When Mn at an interstitial site in WO3 [P21/c, no. 14] is calculated with r2SCAN with HSE06 band edges (remark: a lower state may be missing; less sure for a partly filled d or f shell; a charge may not be stable; the host's gap is unsure), the (4+/3+) CTL above the VBM is 1.77 eV, the (4+/3+) CTL below the CBM is 1.34 eV, the (3+/2+) CTL above the VBM is 1.82 eV and the (3+/2+) CTL below the CBM is 1.28 eV.
We ran r2SCAN on r2SCAN+rVV10 geometries on one H2 molecule in GeSe2 in non-crystalline form (at one cell's bottleneck, in a ring of 10 Ge and 10 Se atoms, centred 2.5 Å from the nearest atom of the undisturbed glass, closest contact H to Se 2.54 Å) (remark: not checked against measurements; a learned potential made the glass) and found that its gas permeation barrier, taken as the maximum insertion energy along the easiest path through the glass with respect to the free gas is 0.27 eV and its migration energy E_m (deepest site to the peak of the lowest-barrier path across the glass) is 0.30 eV.
When an O atom (bonded to 2 In and 2 Zn; 1.75 Å from the defect) at interstitial H (charge -1; as a hydroxyl; nearest metals Zn at 2.5 Å, In at 2.5 Å, Zn at 2.6 Å, In at 2.7 Å and Zn at 2.7 Å) in a-InZnO (In:Zn = 1:3) is calculated with LAK on r2SCAN geometries (remark: such values missed their lab check; a learned potential made the glass; it may ionize in a larger cell; metals trap two of the electrons, and in HSE06 such forms are almost never as stable as charge +1), the ¹⁷O quadrupole coupling constant (C_Q) is 2.28 MHz.
We ran rev-vdW-DF2 on CH3F adsorbed on Al/Cu-terminated θ-CuAl2(101) and found that its ΔZPVE on adsorption is 0.02 eV, its net Bader charge of the adsorbate is -0.07 e, its work function shift on adsorption at 1 adsorbate per 1.41 nm² is -0.35 eV and its upper end of the adsorbate's harmonic vibrational spectrum is 3047 cm^-1.